We ran transition-state theory on optB88-vdW//r2SCAN+rVV10 (no better than guessing on published processes) on the initial uptake of trimethylindium after the inhibitor (dimethylamino)trimethylsilane (100 Pa; a full layer wherever it stays) on bare TiN(100) surface versus an amorphous SiO$_2$ surface with 4.1 OH per nm² (precursor at 10 Pa) (remark: r2SCAN+rVV10 missed its lab check on sticking probabilities; first steps on ideal surfaces, not a film's selectivity; one patch of a glass that a learned potential made; the limits are for a further step that takes 1 s or no time; the slab has a lower form; this approach missed its lab check on selectivity; uptake on SiO2 may be too high) and found that its lower limit of lg(r_TiN(100)/r_SiO$_2$) at 150 °C is 8.2, its lower limit of lg(r_TiN(100)/r_SiO$_2$) at 250 °C is 4.4, its upper limit of log10 of the uptake rate on TiN(100) over that on SiO$_2$ at 150 °C is 14.7 and its upper limit of log10 of the uptake rate on TiN(100) over that on SiO$_2$ at 250 °C is 13.1.